HSE06 on r2SCAN geometries run on InGaZnO4 in the amorphous state, Zn atom (with a share of the trapped electrons; neighbours O at 1.94, 2.00 and 2.36 Å; nearest metal Ga at 2.42 Å; 1.54 Å from the defect) at an O vacancy (charge 0; the missing O was bonded to 1 Ga and 3 Zn; nearest metals Ga at 1.5 Å, Zn at 1.5 Å, Zn at 2.6 Å, Zn at 2.7 Å and Ga at 3.6 Å) (remark: such values missed their lab check; a learned potential made the glass) finished: quadrupole coupling C_Q of ⁶⁷Zn = 27.4 MHz, field-gradient asymmetry η = 0.48